Calculated properties

At the r2SCAN+rVV10 level, an iron atom occupying a ruthenium lattice site in Al5 Co1 Ni2 Ru2 (space group P4/mmm) (on 1 of 8 sublattice sites) (remark: doubtful: it includes the strain energy of another functional's geometry) shows a substitution energy of 1.1 eV.
According to r2SCAN meta-GGA, a boron atom occupying a carbon lattice site (site 2 of 2) in C1 Mo1 Ti1 (space group R3m) (on 1 of 8 sublattice sites) has a substitution energy of 0.7 eV.
According to HSE06 hybrid DFT, a cadmium atom occupying a gallium lattice site in Cu1 Ga2 Zr6 (space group P31m) (on 1 of 12 sublattice sites) (remark: doubtful: the cells may differ in a second way, such as a distortion that only some of them made, so their differences needn't come from the stated change) has a substitution energy of 1.6 eV.
According to r2SCAN+rVV10, S substituting for As (next to 3 As and 1 Fe) in FeAs4 (space group C2/m) (1 in 24) (remark: doubtful: the reference from which the result counts may be unsound) has a substitution energy of 0.6 eV.
At the DFT-LDA level, a germanium atom occupying a lead lattice site in K2 Pb1 Se1 Te1 (space group P-1) (on 1 of 6 sublattice sites) (remark: doubtful: it includes the strain energy of another functional's geometry) shows a substitution energy of 0.2 eV.
At the r2SCAN+rVV10 level, an indium atom occupying a palladium lattice site (next to 4 Pd, 3 Zn and 4 Zr) in Al1 Pd4 Zn1 Zr2 (space group P-3m1) (on 1 of 16 sublattice sites) shows a substitution energy of 0.9 eV.
At the r2SCAN meta-GGA level, a zinc atom occupying a lithium lattice site (site 2 of 3) in Li7 O6 Ta1 (space group R3) (on 1 of 14 sublattice sites) shows a substitution energy of 4.0 eV.
At the r2SCAN meta-GGA level, a cobalt atom occupying an iridium lattice site in Ir1 La1 P1 Si1 (space group P4/nmm) (on 1 of 8 sublattice sites) shows a substitution energy of 1.3 eV.
According to HSE06 hybrid DFT, Sb substituting for Te (site 1 of 2) in SnTe2 (space group P63mc) (1 in 16) (remark: doubtful: it includes the strain energy of another functional's geometry) has a substitution energy of 0.2 eV.
At the MACE-MPA-0 (machine-learned potential) level, a silver atom occupying a nickel lattice site in B2 nickel monoaluminide (space group Pm-3m) (on 1 of 16 sublattice sites) shows a substitution energy of 1.8 eV.
At the SOGGA11 level, a tellurium atom occupying a bismuth lattice site in Bi1 Fr3 (space group Fm-3m) (on 1 of 8 sublattice sites) (remark: doubtful: it includes the strain energy of another functional's geometry) shows a substitution energy of -1.0 eV.
According to r2SCAN meta-GGA, As substituting for Sb in CdInSbTe (space group R3m) (1 in 7) has a substitution energy of -0.2 eV.
According to r2SCAN meta-GGA, Ru substituting for Zr in reidite (ZrSiO4) (space group I41/a) (1 in 4) has a substitution energy of 10.5 eV.
At the GGA-PBEsol level, a chromium atom occupying a vanadium lattice site in N4 Ti1 V1 Zr2 (space group R3m) (on 1 of 4 sublattice sites) (remark: doubtful: the cells may differ in a second way, such as a distortion that only some of them made, so their differences needn't come from the stated change) shows a substitution energy of 1.3 eV.
At the DFT-LDA level, a scandium atom occupying a hafnium lattice site in hafnium germanate (HfGeO4) (space group P4/nbm) (on 1 of 8 sublattice sites) (remark: doubtful: it includes the strain energy of another functional's geometry) shows a substitution energy of 2.6 eV.
According to r2SCAN meta-GGA, a gold atom occupying a silicon lattice site in α-dicobalt silicide (on 1 of 8 sublattice sites) has a substitution energy of 3.3 eV.